Within AK13, ordered HfS1.5Se0.5 in C2/m is found to have a hole conductivity effective mass (directional harmonic mean) of 0.463 m0.
AlMoW4 in P4/mmm was studied in DFT (PBEsol), where its E_form equals 0.10 eV/atom.